First-principles data

Crystal & Space group & Functional & Mean distance from the V site to its 7 nearest neighbours [Å] \\
\hline
Si4 Ti3 V2 & P2$_1$/c & r2SCAN meta-GGA & 2.686 \\
Si4 Ta3 V2 & P2$_1$/c & r2SCAN meta-GGA & 2.523 \\
Si4 Ti1 V2 Zr1 & Pm & r2SCAN meta-GGA & 2.608 \\
Nb3 Te4 V2 & Cm & DFT (PBEsol) & 2.755 \\